tetragonal SrNi$_6$P$_2$ (space group P4/mmm), neutral P vacancy, 36-atom simulation cell, with respect to the elemental phases
functional: r2SCAN+rVV10
remark: doubtful: it includes the strain energy of another functional's geometry
formation energy: 2.96 eV

trigonal In$_3$Se$_2$S (space group P3m1), neutral Se-on-S antisite defect (site 2 of 2), 36-atom simulation cell, with respect to the elemental phases
functional: HSE06+D3(BJ)
remark: doubtful: it includes the strain energy of another functional's geometry
formation energy: 0.15 eV

BaTl2Cr2O8 (space group R-3m), neutral O interstitial, 26-atom cell
functional: PBEsol
computed widest gap near the Fermi level: 1.497 eV
computed gap between filled and empty levels: 0.290 eV

Al2SeSTe (space group Cc)
functional: MS-PBEl
remark: doubtful: it includes the strain energy of another functional's geometry
formation energy: -0.84 eV/atom

monoclinic Y$_6$GeTe$_3$Se$_2$ (space group C2/m)
functional: N12
density of states within about 0.4 eV of the Fermi level: 0.414 states/eV per atom

orthorhombic HfMoGe (space group Pnma), (100) face, 10.4-Å-thick slab
functional: HISS+SOC
density of states within about 0.2 eV of the Fermi level: 0.394 states/eV per atom

Ag8Al (space group I4/mmm)
functional: vdW-DF2
volume: 19.6 Å³/atom

FeB (space group Cmcm), (100) surface, 8.5 Å film
functional: MS-B86bl
density of states within about 0.2 eV of the Fermi level: 0.660 states/eV per atom
spin polarisation near the Fermi level: -46.17 %
largest spin moment on one atom: 2.149 μB

Hf2Nb2TiC5 (space group R3m), neutral Hf vacancy (site 2 of 2), 40-atom cell
functional: r2SCAN
density of states within about 0.4 eV of the Fermi level: 0.224 states/eV per atom

rhombohedral CuInGe$_2$O$_6$ (space group R3)
functional: v2-sregTM
density of states within about 0.4 eV of the Fermi level: 0.685 states/eV per atom

monoclinic Ta$_2$W$_4$Mo (space group Cm), neutral W vacancy (site 1 of 4), cell size N$_{atoms}$ = 28
functional: HSE06
density of states within about 0.4 eV of the Fermi level: 0.465 states/eV per atom

hexagonal Ca$_2$Ag (space group P$\bar{6}$2m), (10$\bar{1}$0) face, 7.1-Å-thick slab
functional: GAM
work function: 2.71 eV

orthorhombic WRuCoSi$_3$ (space group Pmm2)
functional: OFR2
density of states within about 0.4 eV of the Fermi level: 0.418 states/eV per atom

InTe, 2D sheet
functional: LDA
electron affinity: 4.40 eV

tetragonal YScAs (space group P4/nmm), (100) face, 4.1-Å-thick slab
functional: r2SCAN
mean distance to the nearest neighbour: 2.828 Å
distance between the film's outermost nuclei: 2.313 Å
shortest distance between two atoms: 2.824 Å

tetragonal Ni$_3$AgAl$_2$ (space group P4/mmm)
functional: PBEsol
volume: 12.3 Å³/atom

Fe2ZrO5 (space group Cmcm), neutral O vacancy (next to 2 Fe and 2 Zr), 48-atom cell
functional: PBEsol+DMFT
largest lasting moment of a d shell in the paramagnet: 4.750 μB
largest instantaneous moment of a d shell: 4.773 μB

tetragonal Au$_{12}$CuIn$_3$ (space group P4/mmm), Pb-for-In substitution (site 1 of 2), 1/6 substitution
functional: r2SCAN
density of states within about 0.4 eV of the Fermi level: 0.315 states/eV per atom

monoclinic KZrSe$_2$F (space group P2$_1$/m), (010) face, 5.7-Å-thick slab
functional: HSE06
electron affinity: 3.68 eV

Fe$_4$PtNi, (110)-oriented slab, with a thickness of about 8 Å, orientation given in the ordered crystal's own axes
functional: HSE06
work function: 4.79 eV

MgCd4Zn2Te7 (space group Imm2), neutral Te interstitial, 28-atom cell, from the pure elements
functional: PBEsol
formation energy: 1.71 eV

orthorhombic Ba$_3$SiCl$_2$ (space group Immm)
functional: PBEsol
bulk modulus: 24 GPa

cubic Ti$_6$CSb$_2$ (space group Fm$\bar{3}$m), (101) face, 14.3-Å-thick slab
functional: r2SCAN
remark: doubtful
surface energy: 1.41 J/m2

monoclinic CuNiO$_2$ (space group C2/m), (100) face, 9.7-Å-thick slab
functional: MACE-MPA-0 (machine-learned potential)
surface energy: 0.82 J/m2